[AM05] Hg3ZnCdSeTe4 (Cm): V/N = 32.7 A^3/atom
[rev-vdW-DF2] tantalum vanadium selenide (TaVSe5) (I4mm), at 1 GPa: V/N = 36.2 A^3/atom